DFT (PBEsol) run on ordered PbS0.2Se0.8 [C2/m, No. 12], ε_biax = +2% in the (001) plane, all other strains zero finished: strain-induced change in total energy = 8.827 meV per atom, mean in-plane stress (negative in compression) = 2.457 GPa
DFT (PBEsol) run on SrCaAu2Ga2 [P-3m1], -2% uniaxial strain along [0001] finished: strain-induced change in total energy = 1.174 meV per atom, uniaxial normal stress (compression negative) = -0.992 GPa
EAM (force field) run on Fe8Co3Pt2Ni3 [Amm2], -0.8% biaxial strain in the (100) plane finished: strain-induced change in total energy = 1.187 meV per atom, mean in-plane stress (negative in compression) = -2.057 GPa
DFT (PBEsol) run on YAuOS [Cmme], +1% biaxial strain in the (001) plane finished: strain-induced change in total energy = 1.624 meV per atom, mean in-plane stress (negative in compression) = 1.586 GPa
DFT-LDA run on Co4PtTi [F-43m, No. 216], -0.5% isotropic strain within the (111) plane finished: strain-induced change in total energy = 0.641 meV per atom, mean in-plane stress (negative in compression) = -2.022 GPa
rigid-ion Morse (force field) run on ilmenite zinc metastannate, strained +2.25% in shear between [11-20] and [0001] finished: strain-induced change in total energy = 0.716 meV per atom, shear stress component = 0.910 GPa
PET-MAD-S 1.6 (machine-learned potential) run on MoCuAl2 [P4/mmm], +2.4% biaxial strain in the (100) plane finished: strain-induced change in total energy = 8.152 meV per atom, mean in-plane stress (negative in compression) = 3.330 GPa
PET-OMat-S (machine-learned potential) run on stannite Cu2CdGeSe4 [I-42m], -2% biaxial strain in the (001) plane finished: strain-induced change in total energy = 4.058 meV per atom, mean in-plane stress (negative in compression) = -1.418 GPa
PET-OMAD-S (machine-learned potential) run on cadmium diarsenide [I4122, No. 98], +0.8% isotropic strain within the (100) plane finished: strain-induced change in total energy = 0.479 meV per atom, mean in-plane stress (negative in compression) = 0.389 GPa
DFT (PBEsol) run on Al3CoIrNiZr3 [P-6, No. 174], +1.2% isotropic strain within the (0001) plane (remark: doubtful) finished: strain-induced change in total energy = 2.453 meV per atom
r2SCAN meta-GGA run on MoNb3Ru2 [P4/mmm, No. 123], [001] axis strained uniaxially by +1.5% finished: strain-induced change in total energy = 3.020 meV per atom, uniaxial normal stress (compression negative) = 4.347 GPa
CHGNet 0.3.0+D3(BJ) (machine-learned potential) run on Sr2Ca2SiGe [Imma], +3% biaxial strain in the (001) plane, other dimensions held (remark: doubtful: it relaxed to a cell whose proportions differ from the given one's by over 8%) finished: strain-induced change in total energy = 11.67 meV per atom, mean in-plane stress (negative in compression) = 1.885 GPa